{"compound": "Sb cluster with 3 atoms on Cu(111)", "system": "lowest-lying isomer found, unreacted with the support", "method": "r2SCAN+rVV10", "remark": "this method missed its lab check", "binding energy per atom against isolated adatoms (positive if bound) [eV]": 0.25, "energy to detach one atom as an isolated adatom [eV]": 0.45, "binding energy per atom against free atoms (positive if bound) [eV]": 3.55}
{"compound": "Si(SiH3)F2-H + HO2⁻ reaction (aqueous Si-H oxidation, cluster model of Si)", "system": "stepwise oxidation mechanism, 3 additional explicit waters, etchant concentration 1 mol/L", "method": "ωB97M-V/C-PCM//B3LYP-D4", "remark": "this method missed its lab check; probably too high, as this functional overestimates saddles with a long O-O bond", "Gibbs energy barrier at 25 °C (largest rise from the reactants or any minimum reached first) [kJ/mol]": 77.4, "log10 of the Eyring rate per bond in s⁻¹ (25 °C, 1 mol/L of etchant)": -0.8}
{"compound": "attack of HF in water that breaks the Si-Si bond of SiH2(OH)-Si(GeH3)3 (a model cluster for SiGe)", "system": "plus 3 explicit H2O, etchant conc. 1 M, proceeding associatively on a path other than the lowest found", "method": "ωB97M-V/SMD//B3LYP-D4", "remark": "this method missed its lab check", "Gibbs energy barrier at 25 °C (largest rise from the reactants or any minimum reached first) [kJ/mol]": 69.6}
{"compound": "SiGe (space group F-43m) doped with 7.3×10²⁰ cm⁻³ Tl occupying 3.12% of the Ge sublattice", "system": "ordered alloy, neutral dopants in a periodic supercell, undoped r2SCAN lattice parameters, without SOC", "method": "DFT-r2SCAN", "remark": "the same calculation in HSE06 missed its lab check", "computed change in the band gap on doping (between the host-like band edges) [eV]": -0.136}
{"compound": "gas-phase dissociative electron attachment e⁻ + Y(OMe)3 → Y(OMe)2⁻ + OCH3", "method": "B2GP-PLYP-D3(BJ)//ωB97X-D3(BJ)", "remark": "not checked against measurements", "thermochemical threshold energy at 0 K [eV]": 3.96}
{"compound": "rutile (110) TiO2/SiO2 SL", "system": "2 and 2 cation planes in turn, stress-free, space group Pmma, the ideal rutile cell's axes a ≤ b, single domain at 0 K and fixed strain", "method": "r2SCAN+rVV10 with PBEsol's Born charges and ε∞", "remark": "this method missed its lab check; functionals disagree on whether it's polar; undoped rutile TiO2 comes out much too soft", "mean static permittivity": 158, "static permittivity normal to the layers": 23.4, "static permittivity along a": 35.4, "static permittivity along b": 35.4, "static permittivity along c": 404}
{"compound": "B4 C1", "space_group": "Cm, #8", "system": "substitutional Ge impurity at the C site, at the 2a Wyckoff position with 6 B nearest neighbours, average distance 1.74 Å", "method": "DD-RSH-CAM", "remark": "a charge may not be stable", "transition level above valence band (0/-2) [eV]": 3.91, "transition level below conduction band (0/-2) [eV]": 0.10}
{"compound": "Ru(cod)(CO)3 adsorbed on Ru(0001)", "system": "cod: 1,5-cyclooctadiene", "method": "rev-vdW-DF2", "remark": "a ligand is bound by another atom than usual", "shortest bond from adsorbate Ru to surface Ru [Å]": 2.79, "shortest bond from adsorbate C to surface Ru [Å]": 2.02, "shortest bond from adsorbate O to surface Ru [Å]": 2.19, "longest Ru-C bond length within the adsorbate [Å]": 2.25, "longest C-C bond length within the adsorbate [Å]": 1.54, "longest Ru-O bond length within the adsorbate [Å]": 2.33}
{"compound": "Ga1 In1 O4 Zn1", "space_group": "P2/m, #10", "system": "complex of an O monovacancy and a substitutional Li impurity at the Zn site, Ga and Zn ordered in rows, charge 0, spin 1/2, on the O site with 3 In and 1 Zn at a mean 2.12 Å, about Cs symmetry, nucleus: In with 5 O at 2.13 to 2.19 Å, with the most spin", "method": "DFT-HSE06", "remark": "this charge is never the stable one; the isotropic part lacks core polarization", "principal ¹¹⁵In hyperfine value (smallest in size) [MHz]": 1301, "principal ¹¹⁵In hyperfine value (middle in size) [MHz]": 1302, "principal ¹¹⁵In hyperfine value (largest in size) [MHz]": 1410}
{"compound": "clean Si(001)-2×1, strained by −3.0% in its plane, with its top layer of Bi", "system": "reaction 2 Bi (top layer) → Bi2(g) + a dimer vacancy (desorption of a group V dimer) at the two atoms of one dimer (bare Bi and bare Bi), 2.22 nm² cell", "method": "RPBE//r2SCAN+rVV10", "remark": "not checked against measurements; for the first to leave a perfect terrace; its electronic state is in doubt", "reaction energy (to the separated products) [eV]": 0.43}
{"compound": "monoclinic HfO2", "system": "substitutional Bi impurity at the Hf site, total magnetic moment 1 μB for q = 0 and 0 μB for q = -1", "method": "DFT-r2SCAN", "remark": "one charge is never the lowest (negative U); this method missed its lab check", "transition level above valence band (0/-1) [eV]": 1.32, "transition level below conduction band (0/-1) [eV]": 3.27}
{"compound": "atomic Ti adsorbed on Si-terminated C54-TiSi2(111) precovered with 2.2 Ti(Cp) per nm²", "system": "1.82 nm² cell", "method": "r2SCAN+rVV10//rev-vdW-DF2", "remark": "the same calculation in rev-vdW-DF2 missed its lab check on clean surfaces; the program warned about an electronic state; the clean surface's cell may differ in width", "change in adsorption energy from the clean surface (positive if weaker) [eV]": 0.25}
{"compound": "ZrO2 (polar orthorhombic Pca2₁) doped with Sc on 6.25% of the cation sublattice and charge-balanced by vacancies on 1.56% of O sites", "system": "film constrained in plane to the (111) net of the polar phase, biaxially strained by +1%, own lowest-energy orientation, alloy modeled by one Zr30Sc2O63 SQS", "method": "r2SCAN+rVV10", "volume per cation site [Å³]": 34.27, "mean in-plane stress (positive if tensile) [GPa]": 3.2}
{"compound": "SiMeCl3 adsorbed on β-Si3N4(0001) with 6.0 NH2 and 6.0 NH per nm²", "system": "coverage 0.67 per nm², intact", "method": "ωB97M-V//r2SCAN+rVV10", "remark": "not checked against measurements", "adsorption energy (negative if bound) [eV]": -0.47}
{"compound": "gas-phase ligand redistribution reaction Si(CH3)3(N(CH3)2) + Zn(C2H5)2 → Si(CH2CH3)(CH3)2(N(CH3)2) + Zn(C2H5)(CH3)", "method": "ωB97M-V//ωB97X-D3(BJ)", "remark": "not checked against measurements", "reaction enthalpy at 298 K [kJ/mol]": -11.9, "Gibbs energy of reaction at 100 °C and 1 bar [kJ/mol]": -12.8, "Gibbs energy of reaction at 200 °C and 1 bar [kJ/mol]": -13.0, "Gibbs energy of reaction at 300 °C and 1 bar [kJ/mol]": -13.1, "Gibbs energy of reaction at 400 °C and 1 bar [kJ/mol]": -13.2}
{"compound": "BO_ads → B_ads + O_ads on the (110) surface of tungsten", "method": "optB88-vdW//rev-vdW-DF2", "remark": "not checked against measurements", "reaction energy (each species adsorbed separately) [eV]": -0.40}
{"compound": "clean (100)-oriented TiN surface", "system": "reaction H2 → H* + H* (on the surface's metal atoms), surface cell area 1.16 nm²", "method": "rev-vdW-DF2//r2SCAN+rVV10", "remark": "r2SCAN+rVV10 missed its lab check on barriers", "activation barrier (from the adsorbed state) [eV]": 1.27, "transition-state energy (relative to the separated reactants) [eV]": 1.16}
{"compound": "gaseous BMe3", "system": "name: trimethylborane", "method": "binary-encounter-Bethe (BEB) theory on Hartree-Fock orbitals with an ωB97M-V threshold", "remark": "not checked against measurements", "electron-impact ionization rate coefficient (Maxwellian electrons, kT = 2 eV) [m³/s]": 1.8e-16, "electron-impact ionization rate coefficient (Maxwellian electrons, kT = 3 eV) [m³/s]": 1.7e-15, "electron-impact ionization rate coefficient (Maxwellian electrons, kT = 5 eV) [m³/s]": 1.3e-14, "electron-impact ionization rate coefficient (Maxwellian electrons, kT = 10 eV) [m³/s]": 7.3e-14}
{"compound": "the gas-phase dissociation HfHF⁻ → HfH + F⁻", "method": "ωB97M-V//ωB97X-D3(BJ)", "remark": "not checked against measurements", "dissociation energy at 0 K [eV]": 4.08}
{"compound": "bilayer of α-In2Se3 (fourfold side down) on α-In2Se3 (fourfold side up) midway between AcBbA BcCaB and AcBbA CaAbC stacking", "system": "site order: bottom to top, uppercase = anion", "method": "rev-vdW-DF2", "remark": "not checked against measurements; a layer's own planes slip at some shifts, so it may keep its form only by symmetry; sensitive to the choice of valence shells", "energy relative to AcBbA BcCaB stacking [meV per unit cell]": 20.43, "interlayer spacing between the facing atomic planes [Å]": 3.172}
{"compound": "wurtzite AlN", "system": "substitutional Ge impurity at the N site, net charge +1, S = 1 spin state, roughly Cs-symmetric", "method": "DFT-HSE06", "net spin on all the Al atoms [electrons]": 0.47, "net spin on all the Ge atoms [electrons]": 0.93, "net spin on all the N atoms [electrons]": 0.60}
{"compound": "SiMe3Cl adsorbed on fluorinated bixbyite In2O3(111), with 3.4 bridging F per nm²", "system": "coverage 0.56 × 10¹⁴ cm⁻², molecular state", "method": "r2SCAN+rVV10", "remark": "at best metastable, as a reacted form is lower in r2SCAN+rVV10", "shortest bond from adsorbate Cl to surface In [Å]": 2.80, "largest change in Si-Cl bond length on adsorption [Å]": 0.072, "largest change in Si-C bond length on adsorption [Å]": -0.010}
{"compound": "the gas-phase dissociative ionization e⁻ + MoO(NH2) → MoO⁺ + NH2 + 2 e⁻", "method": "CCSD(T)//ωB97X-D3(BJ)", "remark": "not checked against measurements; some of this molecule's thresholds have a large triples correction; a ground state's spin is unsure", "thermochemical threshold energy at 0 K [eV]": 11.46}
{"compound": "N adatom on free-standing monolayer 2H-MoSe2", "method": "r2SCAN+rVV10", "remark": "the same atoms are lower as another defect; not checked against measurements", "formation energy when neutral (from N2 gas) [eV]": 4.34}
{"compound": "N1 Ta1", "space_group": "P-62m, #189", "system": "diffusion of interstitial Cl, in its equilibrium configuration Cl kicks out a host N atom and occupies its site", "method": "PBEsol on rescaled r2SCAN geometries", "remark": "not checked against measurements; the small cell strains the interstitial, raising its energy; the small cell strains the saddle, raising its energy; a lower path may have been missed", "migration barrier for diffusion in three dimensions (without zero-point energy) [eV]": 4.01, "migration barrier for diffusion in three dimensions (with zero-point energy from r2SCAN) [eV]": 4.02}
{"compound": "oxygen vacancy (V_O) in amorphous indium gallium zinc oxide with In:Ga:Zn = 1:1:2", "system": "realization no. 1 of the 162-atom cell, electron chemical potential at the CBM, atomic reference ½O2", "method": "DFT-r2SCAN", "remark": "a learned potential made the glass; not checked against measurements", "formation energy at the most stable site (charge 0) [eV]": 2.32}
{"compound": "gas-phase dissociation Nb(NtBu)Cl3 → Nb(NtBu)Cl2 + Cl", "method": "ωB97M-V//ωB97X-D3(BJ)", "remark": "not checked against measurements", "bond dissociation energy at 0 K [eV]": 4.51}
{"compound": "vapor-phase conversion of AlF3 and SiCl3 into AlF2 and SiCl3F by an abstraction mechanism", "method": "transition-state theory with Eckart tunneling on r2SCAN-D4//ωB97X-D3(BJ)", "remark": "a lower saddle may exist", "log10 of the rate constant in cm³ molecule⁻¹ s⁻¹ (100 °C, high-pressure limit)": -15.9, "log10 of the rate constant in cm³ molecule⁻¹ s⁻¹ (200 °C, high-pressure limit)": -15.6, "log10 of the rate constant in cm³ molecule⁻¹ s⁻¹ (300 °C, high-pressure limit)": -15.4, "log10 of the rate constant in cm³ molecule⁻¹ s⁻¹ (400 °C, high-pressure limit)": -15.3}
{"compound": "sinoite (Si2N2O)", "system": "complex of an O antisite on the N site and a N antisite on the O site, charge -2, atom: N with 3 Si at 1.68 to 1.79 Å, 2.3 Å from the defect", "method": "DFT-r2SCAN", "Bader charge of N (ground state) [e]": -2.28, "change in the Bader charge of N (from the perfect crystal) [e]": 0.03}
{"compound": "Au2 Ge2 Sr1", "space_group": "I4/mmm, #139", "system": "after r2SCAN structural relaxation", "method": "r2SCAN with spin–orbit coupling + Boltzmann transport with a constant mean free path", "remark": "not checked against measurements", "transverse orbital magnetoresistance Δρ/ρ (averaged over three axes, with field times mean free path at 100 T nm) [%]": 0.94, "transverse orbital magnetoresistance Δρ/ρ (averaged over three axes, with field times mean free path at 1000 T nm) [%]": 26, "longitudinal orbital magnetoresistance Δρ/ρ (averaged over three axes, with field times mean free path at 100 T nm) [%]": 0.20, "longitudinal orbital magnetoresistance Δρ/ρ (averaged over three axes, with field times mean free path at 1000 T nm) [%]": 7.1}
{"compound": "SiO2 on Si(110)", "system": "O atom (bonded to 3 Si at 1.77 to 1.81 Å; 1.8 Å from the defect's centre; 3.7 Å into the amorphous SiO2 from the interface) at a Si dangling bond (backed by three O) (charge +1; 4.0 Å into the amorphous SiO2 from the interface) in a stack", "method": "HSE06 ΔSCF", "remark": "atoms' shifts narrowly missed their lab check; one small model of the interface; atoms move off their sites", "core-level O 1s binding-energy shift (relative to the same atom without the defect) [eV]": 2.84}
{"compound": "SiN:H (amorphous, H content 20 at.%, model Si44N62H26)", "system": "reaction Si-H + H2O → Si-OH + H2 of one molecule with one Si-H bond, r(Si–H) = 1.48 Å, one bond selected for low E_product, attacked Si CN = 1 (H) + 3 (N), leaving H CN = 1 (Si)", "method": "r2SCAN+rVV10", "remark": "the glass is a bond-switching model", "zero-point correction to the energy of the molecule beside the bond before it reacts (relative to the free gas and the empty glass) [eV]": 0.07, "zero-point correction to the transition-state energy (relative to the free gas and the empty glass) [eV]": -0.04, "zero-point correction to the reaction energy (from the free gas and the empty glass, with the by-product removed to the gas) [eV]": -0.14}